Computed values

We ran DFT (r2SCAN) on an O atom (neighbours Zn at 1.88 Å (which has 4 O), Zn at 1.99 Å (5 O), In at 2.09 Å (6 O), In at 2.21 Å (6 O); 2.34 Å from the defect) at interstitial H (charge 0; as H on metal; nearest metals Zn at 1.8 Å, Ga at 2.0 Å, Zn at 2.7 Å, In at 3.1 Å and Ga at 3.1 Å) in amorphous InGaZnO₄ cooled from the melt at 270 K/ps (remark: a learned potential made the glass; the structure isn't a minimum in HSE06; this form is never the stable one in HSE06) and found that its isotropic hyperfine interaction constant of the ¹⁷O nucleus is -32.0 MHz, its smallest-magnitude principal component of the oxygen-17 hyperfine interaction is -13.9 MHz, its oxygen-17 principal hyperfine parameter A of intermediate magnitude is -14.1 MHz and its ¹⁷O HFC tensor principal value of greatest magnitude is -68.1 MHz.